{"formula": "BaLaAgS3", "sg": "Cmcm", "xc": "r2SCAN meta-GGA", "magnetic moment [μB per atom]": 0.00}
{"formula": "Cs3LaBr6", "sg": "P21/c, No. 14", "xc": "HSE06 hybrid DFT", "calculated direct gap Eg^dir [eV]": 5.90}